DFT results

Q: What does r2SCAN+rVV10 give for rhombohedral B₆P (boron subphosphide) in R3̄m?
A: The theoretical density is 2.61 g/cm^3, the energy relative to the most stable decomposition products is -184 meV/atom and the crystal binding energy relative to isolated atoms is 6.23 eV per atom.
Experimentally, it has a density of 2.6 g/cm³ (crystal or theoretical maximum density).

Task: estimate the r²SCAN result for trigonal RbSc(SeO₄)₂ in P3̄.
Answer: net magnetic moment μ 0.0 μB/atom

Q: What does r²SCAN give for hexagonal ZrRuSi in P6̄2m?
A: The B_0 is 203 GPa.

Task: estimate the GGA-PBE result for orthorhombic Ta₂WOs₃Si₃ in Ima2.
Answer: average volume per atom 15 Å³/atom